Simulation summary

Q: What does rev-vdW-DF2 give for the reaction Al(CH3)2ClI* → Al(CH3)2I* + Cl* on Al/Cu-terminated η2-CuAl(001) (axes b < c < a) (remark: this method missed its lab check)?
A: The activation barrier relative to the adsorbed reactant is 0.62 eV.

Q: What does RPBE//rev-vdW-DF2 give for decomposition of SiHCl<sub>3</sub>* to SiCl<sub>3</sub>* + H* on Co/Si-terminated CoSi(100) preloaded with 1.9 (Cp)/nm² (surface cell area 1.56 nm²) (remark: the reactant is unbound in this method, so this means little)?
A: The activation barrier relative to the adsorbed reactant is 0.84 eV.

Q: What does r2SCAN+rVV10//rev-vdW-DF2 give for the reaction Hf(N(CH3)2)3Cp(NH)* → Hf(N(CH3)2)3(Cp)* + NH* on Hf/N-terminated HfN(100) (remark: the same calculation in rev-vdW-DF2 missed its lab check; a much lower path may exist)?
A: The activation barrier relative to the adsorbed reactant is 3.46 eV.

Q: What does RPBE//rev-vdW-DF2 give for the reaction IrCp(CO)2* → Ir(cyclo[CCHCHCHCH])(CO)2* + H* on Ir(211) precovered with 7.7 NH per nm² (surface cell area 1.82 nm²)?
A: The activation barrier relative to the adsorbed reactant is 1.05 eV, the E<sub>a</sub>,app (from the gas-phase reactant) is 0.88 eV and the ΔE<sub>TS</sub> relative to the clean surface (gas-phase reference for both) is 2.89 eV.